First-principles data

1. KCuZn12 (Fm-3c), spin-orbit: if heavy: r2SCAN r2SCAN electron-phonon resistivity at 300 K in the lowest-resistivity direction, including any SOC correction 28.09 μΩ cm, maximum-to-minimum directional resistivity ratio from r2SCAN with any spin-orbit coupling correction 1.00, electron-phonon resistivity at 77 K in the Ziman approximation 4.77 μΩ cm, relative increase in electron-phonon resistivity with temperature at 300 K in r²SCAN (spin-orbit correction included, if any) 0.356 % per K, Drude relaxation time at 300 K (r2SCAN, with any spin-orbit correction) 13.4 fs, Drude plasma frequency from r2SCAN, SOC-corrected where applicable 3.61 eV
2. trigonal ScMg7N2 (P-3m1), spin-orbit: if heavy: r2SCAN r2SCAN electron-phonon resistivity at 300 K in the lowest-resistivity direction, including any SOC correction 8.83 μΩ cm, maximum-to-minimum directional resistivity ratio from r2SCAN with any spin-orbit coupling correction 82.28, r2SCAN Ziman electron-phonon resistivity at 77 K, SOC-corrected where applicable 1.53 μΩ cm, relative increase in electron-phonon resistivity with temperature at 300 K in r²SCAN (spin-orbit correction included, if any) 0.387 % per K, Drude relaxation time at 300 K (r2SCAN, with any spin-orbit correction) 22.1 fs, Drude plasma frequency from r2SCAN, SOC-corrected where applicable 4.10 eV
3. tetragonal ZrSiSe (zirconium silicon selenide) (P4/nmm), spin-orbit: if heavy: r2SCAN r2SCAN electron-phonon resistivity at 300 K in the lowest-resistivity direction, including any SOC correction 14.90 μΩ cm, maximum-to-minimum directional resistivity ratio from r2SCAN with any spin-orbit coupling correction 3.97, r2SCAN Ziman electron-phonon resistivity at 77 K, SOC-corrected where applicable 1.97 μΩ cm, relative increase in electron-phonon resistivity with temperature at 300 K in r²SCAN (spin-orbit correction included, if any) 0.401 % per K, Drude relaxation time at 300 K (r2SCAN, with any spin-orbit correction) 57.3 fs, Drude plasma frequency from r2SCAN, SOC-corrected where applicable 2.07 eV
4. trigonal Sc3SiSe2 (P-3m1), spin-orbit: if heavy: r2SCAN r2SCAN electron-phonon resistivity at 300 K in the lowest-resistivity direction, including any SOC correction 26.33 μΩ cm, maximum-to-minimum directional resistivity ratio from r2SCAN with any spin-orbit coupling correction 1.10, electron-phonon resistivity at 77 K in the Ziman approximation 3.86 μΩ cm, relative increase in electron-phonon resistivity with temperature at 300 K in r²SCAN (spin-orbit correction included, if any) 0.371 % per K, Drude relaxation time at 300 K (r2SCAN, with any spin-orbit correction) 11.6 fs, Drude plasma frequency from r2SCAN, SOC-corrected where applicable 3.88 eV